Calculated properties

With r2SCAN+rVV10, we obtain for a free-standing (010) slab of nonpolar orthorhombic (Pbcn) HfO₂ with 4 cation layers (indexed on a 4.9 × 5.7 × 5.2 Å cell, bare) (remark: not checked against measurements) a mean bond length in cation layer 1 (counted from the surface, mean of both faces) of 2.037 Å and a mean bond length in cation layer 2 (counted from the surface, mean of both faces) of 2.080 Å.